r2SCAN+rVV10 run on triclinic Hg8Cd3MnTe12 (110) surface [P1] finished: surface energy = 0.35 J/m2
HSE06, as a correction to r2SCAN+rVV10 run on Cu3TaTeSe3 [R3m], (10-11) surface finished: ionisation energy by HSE06 at the most stable face = 4.86 eV, electron affinity by HSE06 = 2.76 eV
the study of a defect (r2SCAN, against HSE06's band edges) run on 3C-SiC [F-43m], interstitial Li finished: defect's formation energy in mid-gap, under the growth that favours it = 0.92 eV, interstitial's formation energy in mid-gap, from its element = 0.75 eV
DFT-r2SCAN run on orthorhombic Ta5Nb4 [Fmmm] finished: bulk modulus = 191 GPa
DFT-r2SCAN run on trigonal FeCo2 (01-11) surface [P-3m1] finished: work function = 4.87 eV
HSE06, as a correction to r2SCAN+rVV10 run on triclinic BaGa2GeS6 (21-3) surface [P1] (remark: from the mean of two faces 0.4 eV apart; a learned potential puts a cut that couldn't be used 0.18 J/m² lower) finished: ionisation energy by HSE06 at the most stable face = 7.01 eV, electron affinity by HSE06 = 3.33 eV
r2SCAN+rVV10 run on cubic Th3TlC (111) surface [Pm-3m] finished: surface energy = 1.46 J/m2
an optimally tuned hybrid (PBE-based, with a spin-orbit correction) run on orthorhombic BiSbS3 [Pnma] finished: calculated excess of the least direct gap over the band gap, by the optimally tuned hybrid = 0.00 eV
DFT-r2SCAN run on rutile PbO2 finished: formation energy = -0.96 eV/atom; vs lab value: formation enthalpy -66.12 kcal/mol, or -0.9557 eV/atom (β, 298 K)
DFT-r2SCAN run on triclinic Li2MnSi4O10 [P-1] finished: bulk modulus = 48 GPa
r2SCAN+D4 run on ThOSe [P4/nmm] finished: net magnetic moment = 0.00 μB/atom
DFT-HSE06 run on MgGa2SiN4 [I-42m] finished: calculated least direct gap = 4.42 eV